DFT results

| Compound | System | Method | Remark | Result |
|---|---|---|---|---|
| methylated a-SiO₂ (SiOCH model) with 2.8 Si-CH₃ and 1.4 OH per nm² | reaction [C7H5O2]* + Ru(EtCp)2 → EtCp* + [C7H5O2]Ru(EtCp) (Ru(EtCp)2 = bis(ethylcyclopentadienyl)ruthenium) at a full inhibitor layer of benzoic acid (bound by PhCOOH + OH* → C7H5O2* + H2O; 0.7 per nm²), A = 1.45 nm² per cell | r²SCAN+rVV10 | not checked against measurements; one patch of a glass that a learned potential made; the slab may have a lower form | net reaction energy with reactants and products at infinite separation 2.86 eV |
| the reaction Mo(OH)* → Mo* + OH* on Si-terminated tetragonal MoSi2(112) | - | rev-vdW-DF2 | this method puts whole depositions too far uphill | energy change of the surface reaction, each species adsorbed on its own 0.18 eV |